Within PBEsol ΔSCF on r²SCAN+rVV10 geometries, a C atom (bonded to H and 3 F) of intact adsorbed CHF3 on bare (-111) surface of monoclinic ZrO2 (surface concentration Γ = 0.75 nm⁻²) (remark: its lab check passed, but had no case like this; less sure, as electrons probably drifted into a level that the hole pulls down) is found to have an E_B(C 1s) (adsorbate-free surface E_vac = 0, calibrated to one experimental line) of 297.56 eV.
A C atom (bonded to H and 2 C; one of 4 alike) of intact adsorbed benzene on clean Ge(100)-p(2×2) with buckled dimers (surface concentration Γ = 0.78 nm⁻²) was studied in HSE06 ΔSCF on r²SCAN+rVV10 geometries, where its E_B(C 1s) (adsorbate-free surface E_vac = 0, calibrated to one experimental line) equals 288.79 eV.
Within PBEsol ΔSCF on r²SCAN+rVV10 geometries, a C atom (in C5H9N2, which has no bond to the surface; bonded to 3 H and N; C-N 1.45 Å) of reacted 1,3-dimethylimidazol-2-ylidene (turned into C5H9N2 (with H from the slab, with no bond to the surface)) on amorphous SiO2 with 2.1 OSiMe3 and 2.1 OH per nm² (coverage 0.69 per nm²) (remark: its lab check passed, but had no case like this; one small patch, and a learned potential made the glass; the surface is metastable, as it has a lower form; other products may be lower) is found to have an E_B(C 1s) (adsorbate-free surface E_vac = 0, calibrated to one experimental line) of 292.22 eV.
Within HSE06 ΔSCF on r²SCAN+rVV10 geometries, a C atom (in C2H5; bonded to 3 H and C) of reacted ZnEt2 (split into C2H5Zn (on Ga and O) and C2H5 (on Ga)) on adsorbate-free β-Ga2O3(010) (surface concentration Γ = 0.73 nm⁻²) (remark: its lab check passed, but had no case like this; the surface is metastable, as it has a lower form; other products may be lower) is found to have an E_B(C 1s) (adsorbate-free surface E_vac = 0, calibrated to one experimental line) of 290.61 eV.
A C atom (bonded to 3 H and C; C-C 1.50 Å) of intact adsorbed acetylacetone (enol) on ZnO(0001) (wurtzite, hydroxylated, 5.6 bridging OH/nm²) (surface concentration Γ = 0.92 nm⁻²) was studied in HSE06 ΔSCF on r²SCAN+rVV10 geometries (remark: the slab has an unscreened polarization field; the slab's own field lowers the top's lines by roughly 0.2 eV against the substrate's; at best metastable, as a reacted form is lower; a bond of the surface opens), where its E_B(C 1s) (adsorbate-free surface E_vac = 0, calibrated to one experimental line) equals 288.49 eV.
A C atom (bonded to H, 2 C and Co, and to Ru of the surface; one of 4 alike) of intact adsorbed CoCp2 on bare Ru(0001) (coverage 0.99 per nm²) was studied in RPBE ΔSCF on r²SCAN+rVV10 geometries (remark: its lab check passed, but had no case like this; may be in another magnetic state), where its C 1s core-level binding energy relative to E_F (calibrated against one experimental peak) equals 284.69 eV.
A C atom (bonded to 3 H and C) of intact adsorbed acetic acid on pristine bixbyite-type In2O3(111) (surface concentration Γ = 0.56 nm⁻²) was studied in HSE06 ΔSCF on r²SCAN+rVV10 geometries (remark: at best metastable, as a reacted form is lower), where its E_B(C 1s) (adsorbate-free surface E_vac = 0, calibrated to one experimental line) equals 289.11 eV.
A C atom (in a molecule with no bond to the surface; bonded to N and 2 C; C-N 1.37 Å, C-C 1.40 to 1.41 Å) of intact adsorbed benzotriazole on (0001)-oriented α-Al2O3 with its surface hydroxylated to 15.3 bridging OH per nm² (surface concentration Γ = 0.73 nm⁻²) was studied in HSE06 ΔSCF on r²SCAN+rVV10 geometries (remark: its lab check passed, but had no case like this), where its E_B(C 1s) (adsorbate-free surface E_vac = 0, calibrated to one experimental line) equals 290.12 eV.
Within r²SCAN ΔSCF on r²SCAN+rVV10 geometries, a C atom (bonded to 3 H and N; one of 10 alike) of intact adsorbed Ta(NMe2)5 on pristine GaAs (110) facet (surface concentration Γ = 0.74 nm⁻²) (remark: its lab check passed, but had no case like this) is found to have an E_B(C 1s) (adsorbate-free surface E_vac = 0, calibrated to one experimental line) of 290.38 eV.
Within HSE06 ΔSCF on r²SCAN+rVV10 geometries, a C atom (bonded to O and Cr; one of 5 alike) of intact adsorbed Cr(CO)6 on hydroxylated (-111) surface of monoclinic HfO2 with 2.3 terminal and 2.3 bridging OH groups per nm² (surface concentration Γ = 0.76 nm⁻²) (remark: its lab check passed, but had no case like this; a bond of the surface opens; less sure, as electrons probably drifted into a level that the hole pulls down) is found to have an E_B(C 1s) (adsorbate-free surface E_vac = 0, calibrated to one experimental line) of 292.29 eV.
Within r²SCAN ΔSCF on r²SCAN+rVV10 geometries, a C atom (in C6H18N3Sn; bonded to 3 H and N; one of 6 alike) of reacted Sn(NMe2)4 (split into C6H18N3Sn (on Al) and C2H6N (on Al)) on clean Al(111) surface (surface concentration Γ = 0.91 nm⁻²) (remark: its lab check passed, but had no case like this; other products may be lower) is found to have a C 1s core-level binding energy relative to E_F (calibrated against one experimental peak) of 285.43 eV.
Within RPBE ΔSCF on r²SCAN+rVV10 geometries, a C atom (bonded to 3 H and Al) of intact adsorbed AlMeCl2 on clean Mo(110) surface (surface concentration Γ = 0.89 nm⁻²) (remark: its lab check passed, but had no case like this; at best metastable, as a reacted form is lower; a charge-transfer final state, so the main line may lie higher) is found to have a C 1s core-level binding energy relative to E_F (calibrated against one experimental peak) of 283.43 eV.
A C atom (bonded to H, O and 2 C) of intact adsorbed AlMe2(OiPr) on clean c-TaN(100) with a distorted structure (surface concentration Γ = 0.65 nm⁻²) was studied in r²SCAN ΔSCF on r²SCAN+rVV10 geometries (remark: its lab check passed, but had no case like this; the thin slab distorts; the surface is metastable, as it has a lower form; the slab is probably too thin, so it may be 0.4 eV off; the hole is probably overscreened in this small cell), where its C 1s core-level binding energy relative to E_F (calibrated against one experimental peak) equals 287.44 eV.
A C atom (bonded to 3 H and N; one of 6 alike) of intact adsorbed HfCp(NMe2)3 on adsorbate-free β-Si3N4(0001) (surface concentration Γ = 0.67 nm⁻²) was studied in PBEsol ΔSCF on r²SCAN+rVV10 geometries (remark: its lab check passed, but had no case like this; the surface is metastable, as it has a lower form; partly dissociated, with a bond stretched by over 18%; at best metastable, as a reacted form is lower), where its E_B(C 1s) (adsorbate-free surface E_vac = 0, calibrated to one experimental line) equals 291.15 eV.
A C atom (bonded to 3 F and C; one of 2 alike) of intact adsorbed hexafluoroacetylacetone (enol) on pristine InP (110) facet (surface concentration Γ = 0.68 nm⁻²) was studied in PBEsol ΔSCF on r²SCAN+rVV10 geometries (remark: its lab check passed, but had no case like this; less sure, as electrons probably drifted into a level that the hole pulls down), where its E_B(C 1s) (adsorbate-free surface E_vac = 0, calibrated to one experimental line) equals 296.42 eV.
A C atom (bonded to 3 H and C) of intact adsorbed (1,3-cyclohexadiene)(methylcyclopentadienyl)iridium on clean Cu(111) surface (surface concentration Γ = 0.67 nm⁻²) was studied in PBEsol ΔSCF on r²SCAN+rVV10 geometries (remark: its lab check passed, but had no case like this; partly dissociated, with a bond stretched by over 18%), where its C 1s core-level binding energy relative to E_F (calibrated against one experimental peak) equals 284.68 eV.